Computed values

Compound  Symmetry  System  Method  Calculated bandgap energy [eV]
thiourea  Pmc21  at a pressure of 4 GPa  r2SCAN+D3(BJ)  3.4